Computed values

- Ga3Y10Sb3 (space group P-62m, no. 189): r²SCAN average net Bader charge per Y atom 1.36 e, average net Bader charge per Ga atom -2.30 e, average net Bader charge per Sb atom -2.09 e